Calculated properties

* alpha-cristobalite SiO2 (101) surface carrying 4.9 × 10¹⁴ single silanols/cm², band of the bend of OH bonded to Si (mixed with the motion of the slab's own bonds; one mode per cell) at the reacting site before the step O-HfCl3* + H2 → O-HfHCl2* + HCl (earlier: HfCl4 binds at O-H and loses Cl as HCl), lateral cell size 1.6 nm²: rev-vdW-DF2 (remark: such values missed their lab check in r2SCAN+rVV10; less sure, as it couples to atoms that were held) harmonic normal-mode frequency 843 cm⁻¹
* wurtzite AlN (P63mc), Be on Al's site next to interstitial H, charge -1, spin 1/2, about Cs symmetry, nucleus: N with 4 Al at 1.87 to 1.92 Å and 1 H at 2.14 Å, 2.14 Å from the atom with the most spin: HSE06 (remark: this charge is never the stable one) isotropic part of the nitrogen-14 hyperfine tensor 11.0 MHz, ¹⁴N anisotropic hyperfine constant b (A∥ = a + 2b) 2.95 MHz, ¹⁴N NQCC 0.14 MHz, asymmetry parameter η 0.16, atomic spin population (Voronoi partitioning) 0.052 electrons, integrated s spin density inside the atomic PAW sphere 0.004 electrons
* GaAl3P4 (P-43m), Pd on Ga's site, an ordered alloy: r2SCAN distance between Pd and its nearest neighbor P in the +2 charge state 2.35 Å, Pd displacement from the ideal lattice site, charge state +2 0.06 Å, distance between Pd and its nearest neighbor P in the -2 charge state 2.37 Å, Pd displacement from the ideal lattice site, charge state -2 0.02 Å
* reaction cyclo[CCHCHCHCH]* → cyclo[CCCHCHCH]* + H* on Mo/N-terminated β-Mo2N(001): rev-vdW-DF2 C–H distance in the transition state, breaking bond 1.75 Å, magnitude of the imaginary frequency at the transition state in the rigid-slab approximation 701 cm⁻¹, net QTAIM charge on the adsorbate in the transition state -1.23 e, ZPE correction to the forward barrier -0.13 eV
* Ti (P63/mmc), freestanding [2-1-10]-oriented nanowire, 1.16 nm in diameter,, 18-atom repeat unit: RPBE on rescaled r2SCAN geometries (remark: partly reconstructed from the ideal cut; a lower magnetic state may have been missed) N(EF) 1.45 states/(eV atom)
* Al(C2H5)2I adsorbed on Al3Sc(111) exposing both Al and Sc atoms: rev-vdW-DF2 (remark: this method missed its lab check on binding energies; an adsorbate has partly split; some starts fell apart, so it may be short-lived) ΔG of adsorption at 400 °C and a pressure of 10 Pa, harmonic adsorbate model -0.09 eV
* a-InZnO (In:Zn = 1:3), In atom (bonded to 5 O; 3.45 Å from the defect) at two interstitial H from a split H2 (charge 0; as one H on metal and a hydroxyl; the metals nearest to either H are Zn at 1.6 Å, Zn at 1.7 Å, Zn at 2.5 Å, Zn at 2.5 Å and In at 2.7 Å): r2SCAN (remark: not checked against measurements; a learned potential made the glass; includes a lasting rearrangement of the glass; with the core hole its sign may differ) In 1s BE shift (initial state only) vs. mean In BE of the defect-free film 0.07 eV, change in the atom's initial-state In 1s binding energy on introducing the defect -0.07 eV
* subsurface interstitial F under the Si-terminated IrSi(011) surface, axes b < a < c, the most weakly bound atom of an adsorbed layer of 5.1 F atoms/nm² (4 per cell), with the others left on the surface, most stable site 2.15 to 4.3 Å deep: RPBE on rescaled rev-vdW-DF2 geometries (remark: the same calculation in rev-vdW-DF2 missed its lab check on pure metals; a whole plane shifted sideways, so it may depend on the slab's size) energy relative to the adsorbed state F* 4.81 eV
* C (Fd-3m), sulfur–sulfur complex (S_C–S_C), -1 charge state, S = 1/2, symmetry close to Cs: HSE06 total net spin on carbon atoms 0.70 electrons, total net spin on sulfur atoms 0.30 electrons
* rutile GeO2 (P42/mnm), N on O's site next to N on O's site, charge +1, spin 1/2, about C1 symmetry, nucleus: Ge with 4 O at 1.78 to 1.91 Å and 2 N at 1.92 Å, 1.92 Å from the atom with the most spin: DD-PBE0 on HSE06 geometries (remark: this charge is never the stable one) germanium-73 quadrupole coupling constant (QCC) -28.6 MHz, atomic spin population (Voronoi partitioning) 0.002 electrons
* organosilicate glass (SiCOH) with CH2 as a quarter of its bridges (modelled as Si32C16O48H32), reaction Si-O + CH3OH → Si-OCH3 + H-O of one molecule with one Si-O bond, at one 1.62 Å bond picked as typical, with the attacked Si bonded to 4 O, and the leaving O to 2 Si at an angle of 128° to the bond: rev-vdW-DF2 on r2SCAN+rVV10 geometries (remark: the same calculation in r2SCAN+rVV10 missed its lab check on reaction energies; the glass is a bond-switching model) reaction energy relative to the gas-phase molecule and the pristine glass (negative = exothermic) 0.99 eV
* elementary step TaI5* → TaI4* + I* on the Si termination of TaSi2(10-12) at 7.9 nm⁻² Cl precoverage, simulation cell of 1.53 nm² in the surface plane: r2SCAN+rVV10//rev-vdW-DF2 (remark: the same calculation in rev-vdW-DF2 missed its lab check on clean surfaces' barriers; the surface itself rearranges; counts from the reactant's rearranged layer; the top may be too high, as its layer is in a higher form than the reactant's; may include a further rebuilding of the surface; the clean surface was searched harder than the layer; only an estimate, as no saddle converged; it binds differently on the clean surface; the clean surface's value is doubtful) change in apparent activation energy relative to the clean surface, both measured from the gas phase 3.02 eV
* SiH3CH3* dissociation to CH3* and SiH3* on the Si-terminated NbSi2(10-12) surface at a precoverage of 5.2 I nm⁻², simulation cell of 1.53 nm² in the surface plane: RPBE//rev-vdW-DF2 (remark: not checked against measurements; the surface itself rearranges; an adsorbed state may be short-lived; the layer rearranges into a higher form than its reference, and a lower one may exist) energy of reaction with all species adsorbed separately -0.41 eV
* Lu2Ni2In (Cmmm), a < b setting: PBEsol + Boltzmann transport (remark: the same calculation in r2SCAN missed its lab check) λa at 295 K, electron mean free path from (ρλ)_a/ρph,a 9.49 nm, phonon-limited electron mean free path at 295 K along the b axis, calculated as ρλ divided by the phonon-limited resistivity 8.58 nm, λc at 295 K, electron mean free path from (ρλ)_c/ρph,c 9.04 nm, current-weighted average electronic mean free path in the a direction at 295 K 10.3 nm, b-axis electron mean free path at 295 K (current-weighted average) 9.06 nm, λe along c (current-weighted, T = 295 K) 9.81 nm
* substitutional Ge on the Rh site at the Σ3 (111)[1-10] symmetric tilt grain boundary of CsCl-type RhAl, 1 solute atom per 0.61 nm²: RPBE (remark: not checked against measurements; the solute relaxes over 1 Å off that site) impurity segregation energy at the most favourable site with respect to a substitutional lattice site in bulk RhAl (negative = exothermic) -1.75 eV
* ZnEt2 adsorbed on bare amorphous Al2O3, associative (non-dissociative) adsorption at 0.90 nm⁻²: r2SCAN+rVV10 (remark: one small patch, and a learned potential made the glass; at best metastable, as a reacted form is lower in r2SCAN+rVV10; a bond of the surface opens) distortion energy of the surface on adsorption 0.90 eV, deformation energy of the adsorbate 1.41 eV, ΔE_int of the deformed adsorbate and slab -3.78 eV, ΔEc,nl on adsorption (nonlocal dispersion term) -0.43 eV
* (hexafluoroacetylacetonato)(1,5-cyclooctadiene) Cu H-loss step Cu(hfac)(cod)* → Cu(cyclo[CCH2CH2CHCHCH2CH2CH])(hfac)* + H* on Al-terminated θ-CuAl2(001) precovered with 3.8 C2H5 per nm², 1.83 nm² cell, cod: 1,5-cyclooctadiene, hfac: hexafluoroacetylacetonate: optB88-vdW//rev-vdW-DF2 (remark: the same calculation in rev-vdW-DF2 missed its lab check on clean surfaces' barriers; the barrier may be too high, as the path starts above the reactants' lowest state; the surface itself rearranges; the layer rearranges into a higher form than its reference, and a lower one may exist) saddle-point energy with respect to the gaseous reactant -1.40 eV
* gas-phase protonolysis TS for NbCl4I + HI → NbCl3I2 + HCl, on the S = 0 spin surface: ωB97X-D3(BJ) bond-forming H···Cl distance 1.64 Å, Mayer bond order of the incipient H···Cl bond 0.34
* tetragonal BaTiO3 (P4mm), Ce on Ti's site: r2SCAN (remark: the perfect host is probably unstable at 0 K) net atomic charge of Ce from Bader analysis, defect charge state 0 2.30 e
* reaction Ru(tmm)(CO)3* → Ru(CH2C(CH)CH2)(CO)3* + H* on Al-terminated RuAl(100) precovered with 16.1 H per nm², 1.61 nm² cell, tmm: trimethylenemethane: harmonic transition-state theory on optB88-vdW//rev-vdW-DF2 (remark: the same calculation in rev-vdW-DF2 missed its lab check on clean surfaces' barriers; may be too fast, as any rise to the separated fragments isn't counted) 200 °C forward rate constant, log10(k/s⁻¹) 2.6, 300 °C forward rate constant, log10(k/s⁻¹) 4.4, 400 °C forward rate constant, log10(k/s⁻¹) 5.8
* V2N (P-31m), interstitial B, most stable site, B next to 6 V and 1 N, host N displaced off the lattice sites: r2SCAN d_min(B-V) 2.00 Å, d_min(B-N) 2.51 Å, B distance to the closest unrelaxed V site (occupied sites only) 1.88 Å, shortest B–V_N distance 2.1 Å
* the gas-phase dissociative electron attachment e⁻ + B(CH2Ph)Cl2 → BCl2⁻ + CH2Ph: CCSD(T)//ωB97X-D3(BJ) (remark: not checked against measurements) thermodynamic energy threshold E_thr at 0 K 2.55 eV
* m-ZrO2, chlorine–calcium complex (Cl_O–Ca_Zr), charge -2, spin 1/2, on the O site with 3 Zr at a mean 2.09 Å, about C1 symmetry, nucleus: Zr with 7 O at 2.07 to 2.29 Å, 3.11 Å from the atom with the most spin: DD-PBE0 on HSE06 geometries (remark: hardly checked against measurements for such a metal; the orbital term is left out, and may be large; the isotropic part lacks core polarization) axial hyperfine parameter b of ⁹¹Zr (defined by A∥ = a + 2b) -7.49 MHz
* surface reaction CHOH* → HCO* + H* over ZrSi2(021), Si-terminated, axes c < a < b: harmonic transition-state theory on r2SCAN+rVV10//rev-vdW-DF2 (remark: the same calculation in rev-vdW-DF2 missed its lab check on barriers) 200 °C forward rate constant, log10(k/s⁻¹) 8.5, 300 °C forward rate constant, log10(k/s⁻¹) 9.3, 400 °C forward rate constant, log10(k/s⁻¹) 9.8, log10 of the backward rate constant in site⁻¹ s⁻¹ at 300 °C and unit coverages 1.9
* Co(CO)3(NO) adsorbed on (110)-oriented, Al/Co-terminated CoAl after prior adsorption of 2.2 CH3CH(CH2)CH3 per nm², simulation cell of 0.91 nm² in the surface plane: rev-vdW-DF2 (remark: an adsorbed state may be short-lived; it may split as it lands) shortest N–Al bond length between adsorbate and surface 2.40 Å, maximum Co-C bond length within the adsorbate 1.90 Å, maximum C-O bond length within the adsorbate 1.25 Å, d_Co–N of the adsorbed species 1.86 Å, d_N–O of the adsorbed species 1.29 Å
* amorphous In-Ga-Zn-O (In:Ga:Zn = 3:2:1), In atom (bonded to 5 O; 3.13 Å from the defect) at an O vacancy (charge 0; the missing O was bonded to 1 In, 1 Ga and 1 Zn; nearest metals Zn at 1.5 Å, Ga at 1.7 Å, In at 2.5 Å, In at 3.1 Å and Ga at 3.4 Å): LAK on r2SCAN geometries (remark: such values missed their lab check, which had only other elements; a learned potential made the glass) C_Q(¹¹⁵In) -398 MHz
* near-interface Ga vacancy in a pseudomorphic In0.5Ga0.5As/InP(001) heterostructure, 5.2-Å depth into In0.5Ga0.5As relative to interface 1, bonded to 4 As atoms: HSE06 (remark: one site in one model; this method missed its lab check) A_iso(75As) of the atom with the highest spin population, q = -2 302.9 MHz
* gas-phase protolysis Ru(Me-amd)2(CO)2 + HI → Ru(Me-amd)I(CO)2 + HMe-amd, HMe-amd: N,N'-dimethylacetamidine, Me-amd: N,N'-dimethylacetamidinate: ωB97M-V//ωB97X-D3(BJ) (remark: this method missed its lab check on activation energies) enthalpy change at 298 K from the separated reactants to the singlet activated complex of step 2 of 2 -44.9 kJ/mol
* a-GaZnO (Ga:Zn = 5:1), O atom (bonded to 2 Ga and 1 Zn; 3.36 Å from the defect) at interstitial H (charge -1; as a hydroxyl; nearest metals Ga at 2.5 Å, Zn at 2.5 Å, Ga at 2.6 Å, Ga at 2.7 Å and Ga at 2.9 Å): HSE06 on r2SCAN geometries (remark: such values missed their lab check; a learned potential made the glass; metals trap two of the electrons) NQCC C_Q for ¹⁷O 4.71 MHz
* the reaction HCOOH* → HCOO* + H* on Rh(211) precovered with 9.4 CO per nm², 1.07 nm² cell: harmonic transition-state theory on optB88-vdW//rev-vdW-DF2 (remark: the same calculation in rev-vdW-DF2 missed its lab check on clean surfaces' barriers) 200 °C forward rate constant, log10(k/s⁻¹) 1.3, 300 °C forward rate constant, log10(k/s⁻¹) 3.1, 400 °C forward rate constant, log10(k/s⁻¹) 4.4, log10 of the backward rate constant in site⁻¹ s⁻¹ at 300 °C and unit coverages 5.9, decadic logarithm of the reactive sticking coefficient at 300 °C in the absence of blocking by the layer -7.2
* pristine Si(001)(2×1), band of the bend of H bonded to Si and Sn (the lower in wavenumber of 2 such; one mode per cell) at the reacting site after the step SnH4(g) → SnH3* + H* (at neighbouring atoms of two dimers in one row (bare Si and bare Ge)), lateral cell size 2.4 nm²: PBEsol (remark: not checked against measurements; the product may have lower forms; less sure, as it couples to atoms that were held) infrared intensity per cell for polarization perpendicular to the surface 2.2 km/mol
* reactant complex of the gas-phase ligand exchange Rh(hfac)(CO)2 + BH3 → RhH(CO)2 + BH2OC(CF3)(CHC(CF3)(O)), singlet; hfac: hexafluoroacetylacetonate: ωB97X-D3(BJ) ΔS with respect to the free reactants at 298 K and 1 bar -133.9 J/(mol K), Rh–B distance for the extra bond between the two reactants 2.42 Å, Mayer bond index of the additional Rh–B bond joining the two reactants 0.38, Hirshfeld group charge Q of the atoms originating from the first reactant 0.28 e